First-principles data

formula	space group	case	functional	remark	result
single germanium solute atom on a substitutional site 0.3 Å below the (10$\bar{1}$1) surface of ruthenium	-	-	r2SCAN+rVV10 on rescaled rev-vdW-DF2 geometries	the same calculation in rev-vdW-DF2 missed its lab check on pure metals	formation energy of substitutional Ge on the Ru site (referenced to the elemental solids) -1.51 eV; segregation energy E$_{seg}$ with respect to the same type of site at a depth of 4.4 Å (negative if this site is favoured) -1.70 eV
non-crystalline In–Ga–Zn oxide with [In]:[Ga]:[Zn] = 1:2:1	-	Ga atom (bonded to 4 O; to 5 O without the defect; 3.65 Å from the defect) at interstitial H (charge -1; as a hydroxyl; nearest metals Ga at 2.4 Å, In at 2.5 Å, Ga at 2.8 Å, Ga at 2.9 Å and In at 3.0 Å)	LAK on r2SCAN geometries	such values missed their lab check; a learned potential made the glass; it may ionize in a larger cell; metals trap two of the electrons, and in HSE06 such forms are almost never as stable as charge +1; includes a lasting rearrangement of the glass	C_Q(⁷¹Ga) -20.1 MHz
Si	-	pair made of F in an interstitial position and a substitutional Sn impurity, charge 0, spin 1/2, about Cs symmetry, nucleus: Si with 3 Si at 2.33 to 2.34 Å and 1 Sn at 2.51 Å, 2.51 Å from the atom with the most spin, mean of 2 alike	HSE06	this charge is never the stable one; probably depends on the cell's size	integrated spin magnetization in the atom's Voronoi volume 0.040 electrons; spin-up minus spin-down s occupation in the atom's PAW sphere 0.004 electrons; local p-channel spin population (PAW-sphere projection) 0.009 electrons; atomic d spin population ρ$_d$ (PAW sphere) 0.002 electrons
oxygen vacancy near the a-SiO$_2$/a-InGaZnO$_4$ interface	-	4.1 Å into the amorphous SiO2 from interface 1, at a site bonded to 2 Si	TASK	one site in one model; not converged with the cell's size; the same calculation in HSE06 missed its lab check	(+2/0) charge transition level above the a-InGaZnO$_4$ VBM 2.17 eV
bare amorphous InGaZnO$_4$ substrate	-	surface O atom (bonded to Ga and 2 Zn; 2.6 Å below the adsorbate-free surface's top heavy atom) beside intact adsorbed Ru(EtCp)2, coverage 0.86 per nm²	r2SCAN+rVV10	one small patch, and a learned potential made the glass; a bond of the surface opens	O–Ga bond length 1.81 Å; shortest O–Zn bond length 1.96 Å; longest O–Zn bond length 2.03 Å
In$_3$Te$_4$	#166	r2SCAN structure	HSE06 + Boltzmann transport with a constant mean free path	the same calculation in r2SCAN missed its lab check; without dispersion, so weakly bound layers or chains may lie too far apart; so anisotropic that a polycrystal's value can lie far from the mean	low-field Hall coefficient R$_0$ for H ∥ a at T = 295 K -34.2 ×10⁻¹⁰ m³/C; normal Hall coefficient at 295 K in a weak magnetic field parallel to c (negative for n-type conduction) -14.8 ×10⁻¹⁰ m³/C; direction-averaged ordinary low-field Hall coefficient R$_H$ at 295 K (negative for electrons) -27.7 ×10⁻¹⁰ m³/C
conversion of surface-bound cyclo[CCH$_2$CH$_2$CHCCHCH$_2$CH] to cyclo[CCCH$_2$CH$_2$CCHCH$_2$CH] by O adatoms, with OH* as co-product, on Ir(111)	-	-	rev-vdW-DF2	this method missed its lab check	activation energy relative to the separately adsorbed reactants 1.29 eV
the first transition state in the aqueous cleavage of the Si-O bond of Si(OH)2F-OSi(OH)3 (a cluster model of SiO2) by H3PO4 with H3O⁺	-	3 further explicit waters, etchant at 1 mol/L, its parts already together, associative path; at this point: Si-O forms	ωB97M-V/SMD//B3LYP-D4	-	Wiberg bond index (WBI) for the Si-O bond to the departing group 0.73; partial charge on the central Si from IAO population analysis 1.98 e; intrinsic atomic orbital (IAO) charge of the departing oxygen -1.01 e; Wiberg bond order of the Si–O bond being formed 0.22
the gas-phase reaction Ru(thd)2(CO)2 → Ru(thd)(CO)2 + thd	-	thd: 2,2,6,6-tetramethyl-3,5-heptanedionato	r2SCAN-D4//PBE0-D3(BJ)	not checked against measurements	BDE at 298 K 334.5 kJ/mol
reaction Ti(N(CH3)2)2(NH)* + H* → Ti(N(CH3)2)(NH)* + HN(CH3)2* on N/Ti-terminated TiN(100)	-	-	harmonic transition-state theory on r2SCAN+rVV10//rev-vdW-DF2	the same calculation in rev-vdW-DF2 missed its lab check on barriers; the saddle is only one stage's, and another may be higher; DFT didn't follow the whole path	lg(k$_f$/s⁻¹) at 200 °C, site-normalised, unit coverages -5.3; lg(k$_f$/s⁻¹) at 300 °C, site-normalised, unit coverages -1.9; lg(k$_f$/s⁻¹) at 400 °C, site-normalised, unit coverages 0.5; log10 k$_b$ (s⁻¹ per site, unit coverages) at 300 °C 6.1
Ti substituting for Al at the Σ5 (310)[001] symmetric tilt grain boundary in L12 Al3Sc	-	one solute atom per 1.06 nm²	RPBE	not checked against measurements	segregation energy at the most stable site, relative to a substitutional site in bulk Al$_3$Sc (negative = favorable segregation) -1.26 eV
the aqueous equilibrium [MoO2(OH)2(H2O)] + C4H6O5 ⇌ [MoO2(C4H4O5)(H2O)2] + H2O	-	ligand, in any protonation state: L-malate	ωB97M-V/C-PCM//B3LYP-D4 with no outer waters	not checked against measurements, and ωB97M-V/SMD's mean absolute error on binding constants is 8.1 log units	log_10 K (25 °C) 1.3